Computed values

We ran r²SCAN on KAu2F7 (C2/c) and found that its magnetic moment per atom is 0.00 μB/atom.

When RbGdO₂ (R3̄m, #166) is calculated with GGA-PBE, the magnetic moment per atom is 0.00 μB/atom.

When YCF (C2/m, #12) is calculated with r2SCAN+rVV10, the magnetic moment per atom is 0.00 μB/atom.

When LiB₆S₃ (C2/m, #12) is calculated with GGA-PBE, the magnetic moment per atom is 0.00 μB/atom.

When NaFeCr₂O₈ (C2/m, #12) is calculated with r2SCAN+U, the magnetic moment per atom is 0.00 μB/atom.

When Cs₇GdO₅ (F4̄3m, #216) is calculated with GGA-PBE, the magnetic moment per atom is 0.54 μB/atom.

When MgHfPt₂Sb₂ (I4̄2d, #122) is calculated with optB86b-vdW, the magnetic moment per atom is 0.00 μB/atom.

We ran vdW-DF-cx on AsTe (P2₁/c, #14) and found that its magnetic moment per atom is 0.00 μB/atom.